Within PBEsol on HSE06 geometries, a tungsten-on-hafnium substitution in HZO (HfZrO₄) (Pc, monoclinic) (polar orthorhombic phase, Hf and Zr in alternate (001) planes, charge 0, spin 1, about C1 symmetry, nucleus: W with 7 O at 2.03 to 2.26 Å, part of the defect and with the most spin) (remark: transition-metal guests' couplings missed their lab check; much of the isotropic part may be the PAW potential's error; the PAW potential made test molecules' isotropic parts too large; the orbital term is left out, and may be large; the isotropic part lacks core polarization) is found to have an isotropic component of the ¹⁸³W hyperfine interaction of -112 MHz.

Sc on Hf's site next to W on Hf's site in monoclinic HfO2 (P21/c) (charge +2, spin 1/2, about C1 symmetry, nucleus: W with 7 O at 1.85 to 2.25 Å, part of the defect, 3.66 Å from the atom with the most spin) was studied in PBEsol on HSE06 geometries (remark: transition-metal guests' couplings missed their lab check; the PAW potential made test molecules' isotropic parts too large; the isotropic part lacks core polarization), where its isotropic component of the ¹⁸³W hyperfine interaction equals -2.27 MHz.

Within PBEsol on HSE06 geometries, a lithium-on-zinc substitution paired with a tungsten-on-indium substitution in IGZO (InGaZnO₄) (P2/m, monoclinic) (Ga and Zn ordered in rows, charge 0, spin 1, on the In site with 6 O at a mean 2.19 Å, about C1 symmetry, nucleus: W with 6 O at 1.98 to 2.13 Å, part of the defect and with the most spin) (remark: transition-metal guests' couplings missed their lab check; sensitive to the k-mesh; much of the isotropic part may be the PAW potential's error; the PAW potential made test molecules' isotropic parts too large; rough, as it's sensitive to the k-mesh; the orbital term is left out, and may be large; the isotropic part lacks core polarization) is found to have an isotropic component of the ¹⁸³W hyperfine interaction of -17.8 MHz.